P3221 SiO2(01-11) on Cmcm InBr(010) by r2SCAN+rVV10 with HSE06 band edges -> E_v(SiO2) - E_v(InBr) -3.97 eV, E_c(SiO2) - E_c(InBr) 2.59 eV
R-3c TeO3(01-12) on P42/mnm SnO2(100) by r2SCAN+rVV10 with HSE06 band edges -> E_v(TeO3) - E_v(SnO2) -0.320 eV, E_c(TeO3) - E_c(SnO2) -0.0265 eV
I-42d CuAlS2(101) on Fm-3m HfO2(111), fit 2 by r2SCAN+rVV10 with HSE06 band edges -> E_v(CuAlS2) - E_v(HfO2) 3.15 eV, E_c(CuAlS2) - E_c(HfO2) 0.857 eV
P21 HfZrO4(001) [ferroelectric hafnia (100)] on I41/a HfGeO4(001) by r2SCAN+rVV10 with HSE06 band edges -> E_v(HfZrO4) - E_v(HfGeO4) 0.360 eV, E_c(HfZrO4) - E_c(HfGeO4) -0.163 eV
C2/m HgCdO2(100) on C2/c Y2SiO5(10-1) by r2SCAN+rVV10 with HSE06 band edges -> E_v(HgCdO2) - E_v(Y2SiO5) 0.705 eV, E_c(HgCdO2) - E_c(Y2SiO5) -4.00 eV
P212121 KAs(010) on P63mc ZnO(0001)A by r2SCAN+rVV10 with HSE06 band edges -> E_v(KAs) - E_v(ZnO) 1.99 eV, E_c(KAs) - E_c(ZnO) 0.814 eV
Fm-3m SrO(100) on R-3c Ga2O3(0001), fit 2 by r2SCAN+rVV10 with HSE06 band edges -> E_v(SrO) - E_v(Ga2O3) 2.05 eV, E_c(SrO) - E_c(Ga2O3) 2.19 eV
F-43m AlSb(110) on R-3c LaAlO3(11-20) by r2SCAN+rVV10 with HSE06 band edges -> E_v(AlSb) - E_v(LaAlO3) 3.74 eV, E_c(AlSb) - E_c(LaAlO3) 0.0477 eV